{"compound": "C4H10N4O2", "space_group": "#2", "system": "at 4 GPa", "method": "rVV10", "remark": "doubtful: the cell isn't fully relaxed", "harmonic mean of the directional hole effective masses [m₀]": 5.739}
{"compound": "Pt6Co5Si", "space_group": "#65", "method": "EV93", "mean density of states in a window of roughly ±0.4 eV centred on E_F [states/eV per atom]": 0.982, "spin polarisation near the Fermi level [%]": -66.47, "largest local spin magnetic moment μ_spin [μ_B]": 2.037}
{"compound": "NbW2Mo3Co7", "space_group": "#160", "system": "biaxially strained by -3.6% in the (0001) plane", "method": "DFT-r2SCAN", "mean density of states in a window of roughly ±0.4 eV centred on E_F [states/eV per atom]": 1.060, "spin polarisation near the Fermi level [%]": -22.64, "largest local spin magnetic moment μ_spin [μ_B]": 1.636, "E(ε) − E(0) [meV atom⁻¹]": 48.50, "direction-averaged in-plane stress σ_ip (positive for tension) [GPa]": -13.95}
{"compound": "C3Si3N8", "space_group": "P-6", "method": "DFT-HSE06", "V/N [Å³ per atom]": 8.1}
{"compound": "La2PtO4", "space_group": "#139", "method": "DFT-r2SCAN", "crystallographic density D_x [g/cm³]": 8.398, "⟨d_NN⟩ [Å]": 2.084, "unit cell dimension a [Å]": 3.928, "unit-cell parameter c [Å]": 13.76, "mean Pt-site bond distance (CN = 4) [Å]": 1.964}
{"compound": "LiGe2P3", "space_group": "Cc", "method": "optPBE-vdW", "electron effective mass [m₀]": 0.24}
{"compound": "Ba2HFBr2", "space_group": "#115", "method": "DFT-PBEsol", "lowest ω_opt(Γ) (< 0 if imaginary) [1/cm]": 73.27, "mean electronic dielectric constant ε_∞": 3.779, "mean long-wavelength refractive index": 1.944, "double refraction (n_e − n_o)": -0.004}
{"compound": "YGeNO2", "space_group": "Imma", "method": "DFT-r2SCAN", "harmonic mean of the directional hole effective masses [m₀]": 0.758}
{"compound": "K2HgSiSe4", "space_group": "#121", "system": "in the unit cell of K2HgGeSe4", "method": "HSE12", "electron effective mass [m₀]": 0.31}
{"compound": "C4H20B4Cl2N2O6", "space_group": "#2", "system": "at 3 GPa", "method": "HISS+SOC", "remark": "doubtful", "electron effective mass [m₀]": 7.68}
{"compound": "Sc2Hg3Sb4", "space_group": "#215", "system": "+3.6% uniaxial deformation along [110]", "method": "DFT-PBEsol", "V/N [Å³ per atom]": 31.2}
{"compound": "LaBiO2Te", "space_group": "#11", "method": "DFT-HSE06", "calculated min. direct gap [eV]": 2.579, "median optical excitation energy [eV]": 4.912}
{"compound": "monoclinic ferrocene (C10H10Fe)", "method": "HSE06+D3(BJ)", "calculated min. direct gap [eV]": 4.866}
{"compound": "ordered NiGe0.5Si0.5", "space_group": "#129", "method": "mBEEF", "V/N [Å³ per atom]": 12.0}
{"compound": "Ca2ZrTiO6", "space_group": "#123", "method": "DFT (LDA)", "V/N [Å³ per atom]": 12.2}
{"compound": "Ag2SnSe2Te", "space_group": "#36", "method": "DFT-r2SCAN", "heat of formation [eV atom⁻¹]": -0.24}
{"compound": "Rb2MgCdF6", "space_group": "Fm-3m", "method": "vdW-DF-cx", "Voigt-Reuss-Hill Poisson ratio ν_VRH": 0.264, "longitudinal sound speed in the polycrystalline material [km/s]": 4.916, "transverse acoustic velocity v_T in polycrystalline form [km/s]": 2.783, "elastic-constant Debye temperature T_D [K]": 369.2}
{"compound": "TaNb2N3", "space_group": "#71", "system": "at 3 GPa", "method": "DFT-PBEsol", "mean density of states in a window of roughly ±0.2 eV centred on E_F [states/eV per atom]": 0.438}
{"compound": "ScTeCl", "system": "isolated sheet", "method": "DFT-r2SCAN", "remark": "doubtful", "E_vac − E_VBM [eV]": 5.88}
{"compound": "NbAl3CN3", "space_group": "P3m1", "method": "PET-OMat-S (machine-learned potential)", "heat of formation [eV atom⁻¹]": -0.69}
{"compound": "F", "space_group": "Cmce", "method": "B3LYP", "calculated min. direct gap [eV]": 6.600}
{"compound": "C10H10Br6IN2P", "space_group": "C2/m", "method": "HSE06+D3(BJ)", "remark": "doubtful", "harmonic mean of the directional hole effective masses [m₀]": 1.277}
{"compound": "SrMnSeO6", "space_group": "#149", "system": "in the unit cell of SrMnSO6", "method": "DFT-HSE06", "calculated band gap [eV]": 3.47}
{"compound": "Na4HF3", "space_group": "Pm-3m", "method": "DFT-r2SCAN", "calculated band gap [eV]": 6.09}